a-InGaZnO4 at a low density of 4.75 g/cm³, Zn atom (bonded to 4 O; 3.29 Å from the defect) at an O vacancy holding one H (charge +1; as H on metal; the missing O was bonded to 2 In and 1 Ga; nearest metals Ga at 1.8 Å, In at 2.3 Å, In at 2.4 Å, Ga at 3.3 Å and Zn at 3.4 Å) by HSE06 on r2SCAN geometries (remark: such values missed their lab check; a learned potential made the glass) -> electric quadrupole interaction constant C_Q(⁶⁷Zn) 34.1 MHz
amorphous multicomponent oxide with In, Ga and Zn cations in a mole ratio of 1:1:4, Zn atom (bonded to 4 O; 2.12 Å from the defect) at an O vacancy holding two H (charge 0; as two H on metals; the missing O was bonded to 4 Zn; nearest metals Zn at 1.9 Å, Zn at 2.0 Å, Zn at 2.1 Å, Zn at 2.1 Å and Zn at 3.7 Å) by LAK on r2SCAN geometries (remark: such values missed their lab check; a learned potential made the glass; includes a lasting rearrangement of the glass) -> electric quadrupole interaction constant C_Q(⁶⁷Zn) 19.6 MHz